Calculated properties

When the (Li_Ga + P_N) complex in wurtzite gallium(III) nitride (charge -1, spin 1/2, about C3v symmetry, nucleus: N with 3 Ga at 1.89 to 1.90 Å and 1 Li at 1.96 Å, 3.1 Å from the atom with the most spin, mean of 3 alike) is calculated with DD-PBE0 on HSE06 geometries, the ¹⁴N isotropic hyperfine coupling constant is 11.5 MHz, the ¹⁴N anisotropic hyperfine constant b (A∥ = a + 2b) is 4.51 MHz, the ¹⁴N nuclear quadrupole coupling constant is -1.81 MHz and the atomic spin population (Voronoi partitioning) is 0.088 electrons.
When the etch step (*N)2SiF2 + HF(g) → (*N)SiF3 + *NH (HF breaking the Si-N back bond; once the site has reacted with 1 HF) on a-Si3N4 with 4.3 NH2/nm² and 4.3 NH/nm² (cleavage of the 1.73 Å bond of the Si initially coordinated by F at 1.59 and 1.61 Å and N at 1.73 and 1.75 Å, cell area 1.16 nm²) is calculated with HSE06-D3(BJ)//r2SCAN+rVV10 with a CCSD(T) cluster correction (remark: not checked against measurements; a proton is already shared or passed in the adsorbed state; one patch of a glass that a learned potential made; one site of one small amorphous model; the surface is metastable, as it has a lower form), the energy change on adsorption of the intact reactant (negative if bound) is -0.49 eV.
We ran r2SCAN+rVV10 on Pd_1 on Mg(0001) (remark: this method missed its lab check on metal adatoms) and found that its adsorption energy referenced to the isolated gas-phase atom (negative if bound) is -4.058 eV.
When the Ru_In defect in c-indium sesquioxide (In site in a shell of 6 O, mean radius 2.18 Å, charge states +1 and 0 with net moments of 2 μB and 1 μB respectively) is calculated with HSE06 (remark: the host also self-traps holes; such energies were too low in their lab check), the Eem for hole capture at q = 0 (vertical, if radiative) is 1.74 eV.